First-principles data

When an O atom (in C5HF6O2; bonded to C; accepting 2 H bonds from O) of reacted hexafluoroacetylacetone (enol) (split into C5HF6O2 (on Hf) and H (on O)) on hydroxylated monoclinic HfO2(-111) slab carrying 2.3 terminal OH groups, 2.3 bridging OH groups and 2.3 H2O molecules per square nanometer of surface (adsorbed at an areal density of 0.76/nm²) is calculated with PBEsol ΔSCF on r2SCAN+rVV10 geometries (remark: its lab check passed, but had no case like this; other products may be lower), the core-level O 1s binding energy (from the vacuum level of the adsorbate-free surface, calibrated to one measured line) is 536.85 eV and the core-level O 1s binding-energy shift (relative to the substrate's own line) is 1.96 eV.